First-principles data

Crystal  Space group  Case  Theory  Result
Fe6Ga2Al intermetallic  C2/m, No. 12  (100) face, 3.9 Å film  r²SCAN  highest spin magnetic moment among all atomic sites 3.204 Bohr magnetons
Ta4NiPt intermetallic  I422, No. 97  -  r²SCAN  cell volume per atom 16.5 Å³/atom
rock-salt SrPo(001)  -  10.1 Å film  r²SCAN+SOC  electron affinity 2.35 eV
HgAg2SiS4  Pmn21, No. 31  Sb-for-Hg substitution, 1 in 4  r²SCAN+D3(BJ)-ATM  computed max. energy gap near E_F 0.529 eV; computed E_gap (HOMO-LUMO) 0.529 eV